First-principles data

splitting of SiF3CH3* into CH3* and SiF3* on the Mo3Si(110) surface with silicon as the outermost layer / optB88-vdW//rev-vdW-DF2 (remark: the same calculation in rev-vdW-DF2 missed its lab check; DFT didn't follow the whole path) / forward barrier Ea,fwd, referenced to the adsorbed reactant 1.10 eV / transition-state energy relative to the gas-phase reactant 0.69 eV
bare RuAl(110), I atom (bonded to Si, and to 2 Ru and Al of the surface; one of 2 alike) of intact adsorbed SiI4, coverage 1.00 per nm² / RPBE ΔSCF on r2SCAN+rVV10 geometries (remark: not checked against measurements; at best metastable, as a reacted form is lower) / ΔBE(I 3d5/2) vs. I bonded to Si in SiI4(g) (adsorbate-free surface work function Φ added) -1.94 eV
H3PO4-induced splitting of Hf(OH)2F-OHf(OH)3 (HfO2 model cluster) at its Hf–O bond under aqueous conditions, pathway with the entering group first bound to the metal, at 1 M etchant with 3 more explicit waters / LC-ωPBE-D3(BJ)/SMD//B3LYP-D4 (remark: this method missed its lab check; in ωB97M-V/SMD it lies below a neighboring minimum, so is no barrier from that side; includes the metal's uptake of water; the metal may hold too few waters; forms with a further bridge, which can be much lower, were left out) / Gibbs free energy of the second transition state (H transfer) relative to the separated reactants at 25 °C -94.7 kJ mol⁻¹
In2O3 (Ia-3) with Al on 6.25% of the In sites (1.9×10²¹ cm⁻³), periodic array of neutral dopants, site beside 6 O, at the undoped r2SCAN lattice, site symmetry -3, no spin-orbit coupling / TASK on r2SCAN geometries (remark: not checked against measurements) / theoretical undoped band-gap energy Eg0 2.665 eV
the reaction Ta(CH3O)2N* → Ta(CH3O)N* + CH3O* on N-terminated ε-TaN(10-11) / r2SCAN+rVV10//rev-vdW-DF2 (remark: this method puts whole depositions too far uphill) / reaction energy with each species adsorbed separately 0.20 eV
GeSi3 (No. 115), Pb-on-Si substitution, chemically ordered alloy, 2g lattice site, coordination shell of 2 Si and 2 Ge with mean radius 2.38 Å / DD-RSH-CAM (remark: this method missed its lab check) / only stable charge state 0.00 e
gas-phase fragmentation of the Al(GeH3)Cl2⁻ anion to AlCl2⁻ and neutral GeH3 / ωB97M-V//ωB97X-D3(BJ) (remark: not checked against measurements) / D(0 K) 1.72 eV
wurtzite-structure AlN with 8.33% of its cation sites occupied by B, (0001) growth plane, 0% biaxial strain, disorder represented by a single quasi-random Al44B4N48 supercell / PBEsol (remark: not checked against measurements) / clamped static relative permittivity perpendicular to the c axis 8.59 / clamped static relative permittivity along the c axis 10.18
a shorted capacitor of wurtzite Al0.67Sc0.33N (0001) between Pt(111) electrodes, 8 cation planes thick, ordered alloy with zigzag chains of the rarer cation, fcc Pt strained to fit the film, abrupt single-domain model, with 2/3 N added for each outermost cation at its top interface, at the top electrode / r2SCAN+rVV10 (remark: this method missed its lab check; an electrode reconstructed; includes any change in the interface's bonding) / electron barrier change ΔΦn upon polarization switching (away from the electrode minus toward it) 0.11 eV / electron barrier change ΔΦn upon switching, scaled to the thick-film limit (polarization away from the electrode minus toward it) 0.11 eV / effective electrode screening length (λ_eff) 0.004 Å
a-Al2O3/bixbyite In2O3(001), In atom (bonded to 5 O at 2.06 to 2.38 Å; 2.5 Å from the defect's centre; 0.9 Å into the bixbyite In2O3 from the interface) at an O vacancy (charge +2; 1.2 Å into the amorphous Al2O3 from the interface) in a stack / HSE06 (remark: one small model of the interface) / q_In (IAO, ground state) 1.28 e
SiI3 on the mixed silicon/titanium-terminated Ti5Si3 (0001) surface / optB88-vdW//rev-vdW-DF2 (remark: the same calculation in rev-vdW-DF2 missed its lab check; the program warned about an electronic state; some starts fell apart, so it may be short-lived) / formation energy (gas-phase references: HI, SiH4, H2) -5.51 eV
a-HfO2 (6.7 OH/nm²), reaction O-H* + HfCl4 → O-HfCl3* + HCl at a full inhibitor layer of ethanethiol (bound by EtSH + OH* → C2H5S* + H2O; 3.3 per nm²), in-plane cell area 1.19 nm² / ωB97M-V//r2SCAN+rVV10 (remark: not checked against measurements; one patch of a glass that a learned potential made; the separated products may be too high) / reaction energy to the fully separated products, referenced to the separated reactants -0.80 eV
amorphous SiO2 with 4.1 OH per nm², reaction O-H* + O-Hf(MeCp)2(OMe)* → (O)2Hf(MeCp)2* + MeOH (later ligand exchange; following O-H* + Hf(MeCp)2Me(OMe) → O-Hf(MeCp)2(OMe)* + CH4; the grafted Hf is bonded to one O of the surface), 1.45 nm² cell / ωB97M-V//r2SCAN+rVV10 (remark: r2SCAN+rVV10 missed its lab check on barriers; one patch of a glass that a learned potential made) / Ea 0.89 eV / activation energy of the reverse reaction starting from the adsorbed products 0.36 eV / max(Ej − Ei) over all states i and later states j of the reaction path, including the desorbed state 0.98 eV
Nb5Pt3O (P63/mcm), r2SCAN structure / r2SCAN+SOC + Boltzmann transport with a constant relaxation time (remark: the same calculation in r2SCAN missed its lab check on Hall coefficients for a constant mean free path; the mean Hall coefficient's sign depends on the scattering that is assumed; may not be converged; so anisotropic that a polycrystal's value can lie far from the mean) / ordinary RH at 295 K (H ∥ a, low-field limit, negative if electron-like) -1.12 ×10⁻¹⁰ m³/C / low-field ordinary Hall coefficient RH at 295 K for B ∥ c -4.10 ×10⁻¹⁰ m³/C / directional mean of the ordinary Hall coefficient for ωcτ ≪ 1 at 295 K (RH < 0 for electrons) -2.11 ×10⁻¹⁰ m³/C
gaseous WBr, name: tungsten monobromide / ωB97M-V//ωB97X-D3(BJ) (remark: a ground state's spin is unsure) / W-centred 6s character of the orbital holding the additional electron in the structurally relaxed anion 80 % / added-electron orbital character not attributable to occupied free-atom shells (geometry-optimized anion) 12 % / root-mean-square (RMS) radius of the orbital occupied by the extra electron in the geometry-optimized anion 2.4 Å
the aqueous cleavage of the Si-Si bond of Si(SiH3)F2-SiH3 (a cluster model of silicon) by HO2⁻ (keeping its O-O bond), 3 further explicit waters, etchant at 1 mol/L, associative path / LC-ωPBE-D3(BJ)/SMD//B3LYP-D4 (remark: this method missed its lab check; rough, as its top isn't a saddle) / activation free energy at 25 °C (largest rise from the reactants or any earlier minimum, on or off the pathway) 74.7 kJ mol⁻¹ / log10 of the reaction rate per bond in 1/s from the Eyring equation at 25 °C with 1 M etchant -0.3
InN (indium mononitride), Mg-on-In substitution, charge state -1, free-carrier scattering neglected, directionally averaged / r2SCAN + T-matrix and Boltzmann transport (remark: this method missed its lab check on dopants that give free carriers; the defect's scattering is probably a little low) / defect density threshold for 10% suppression of κph at room temperature 7.9e+18 cm^-3 / defect density threshold for 50% suppression of κph at room temperature 1.5e+20 cm^-3
H2O* + I* -> HI* + OH* step on the Si-terminated TaSi2(10-12) slab / rev-vdW-DF2 (remark: not checked against measurements; the surface itself rearranges) / reaction energy with each species adsorbed separately 0.64 eV
Gd(Hf) substitutional point defect at the 180° domain wall with (100) wall plane in FE orthorhombic Pca2_1 HfO2, defect of charge -1 at (0, 0, 0) in paraelectric parent coordinates, one per 51 Å² of wall, tetragonal pattern unreversed, polar layers unshifted / r2SCAN+rVV10 (remark: not checked against measurements; the fixed cell favours places midway through a step; uncorrected for its images' field, which can attract the wall) / energy of attraction between the defect and the domain wall (negative if they repel) 0.099 eV
rutile cell of 8 TiO2 formula units with 2 Ti replaced with Y and 1 O atom removed, most stable structure found, monoclinic Cm, (110) film epitaxially constrained to RuO2, axes referred to ideal rutile with a ≤ b / LDA (remark: the same calculation in r2SCAN+rVV10 missed its lab check; the rutile cell is partly reconstructed; for one orientation of the dopants; the cell is polar, so this may be a frozen ferroelectric's response; r2SCAN+rVV10 missed a lab check of how strain shifts anatase's soft mode; undoped rutile TiO2 comes out much too soft) / a-axis soft-mode frequency 149 1/cm / frequency of the b-polarised soft phonon 136 1/cm / soft-mode frequency along the c axis 63 1/cm / a-axis soft-mode contribution normalized to the a-axis ionic dielectric constant 0.15 / Δε_soft/ε_ion along b 0.13 / fraction of the c-axis ionic permittivity due to the soft mode 0.37
a-SiOC (9 at.% C, H-free, Si42C10O64 supercell), one CO molecule, one amorphous cell, at its Si9O9 ring bottleneck, nearest atom 2.43 Å from the center in the gas-free matrix, minimum penetrant–matrix distance C–O 2.55 Å / r2SCAN+rVV10 (remark: not checked against measurements; the glass is a bond-switching model; for the intact gas, which may also react with the glass) / activation energy of permeability (peak of the lowest-barrier path across the glass, gas-phase reference) 0.20 eV / Ea for diffusion (highest transition state on the easiest route through the glass vs. the most stable site) 0.53 eV / zero-point energy correction to the permeation barrier 0.05 eV
cubic diindium trioxide, Cu-on-In substitution, In site with S6 symmetry, neutral charge state, 2 unpaired electrons / r2SCAN / d_Cu–O (6 nearest O) 2.07 Å / stretching force constant between copper and each of its 6 nearest oxygen atoms 1.8 eV/Å²
low-density amorphous InGaZnO4 (5.53 g/cm³), Ga atom (bonded to 4 O; 3.92 Å from the defect) at an O vacancy holding one H (charge -1; as H on metal; the missing O was bonded to 1 In, 1 Ga and 2 Zn; nearest metals Ga at 1.9 Å, Zn at 2.0 Å, In at 2.2 Å, Zn at 2.7 Å and Ga at 3.5 Å) / LAK on r2SCAN geometries (remark: such values missed their lab check; a learned potential made the glass; it may ionize in a larger cell; metals trap two of the electrons, and in HSE06 such forms are almost never as stable as charge +1) / C_Q (e²qQ/h) of ⁷¹Ga 10.9 MHz
amorphous In-Ga-Zn-O (In:Ga:Zn = 1:4:1), Ga atom (bonded to 4 O; 3.90 Å from the defect) at interstitial H (charge -1; as H on metal; nearest metals Ga at 1.5 Å, Zn at 1.7 Å, Ga at 2.9 Å, Ga at 3.3 Å and Ga at 3.4 Å) / r2SCAN (remark: such values missed their lab check; a learned potential made the glass; usually not the lowest form at this charge; the sign means little, as η is near 1) / C_Q (e²qQ/h) of ⁷¹Ga 21.5 MHz / EFG asymmetry parameter η 0.94